DFT results

compound; space group; case; method; mean nearest-neighbor separation [angstrom]; z_max − z_min of the slab's atomic positions [angstrom]; shortest interatomic distance [angstrom]
Au2Ag; Pnma; (100) surface, 11.6 Å film; r2SCAN; 2.838; 10.17; 2.805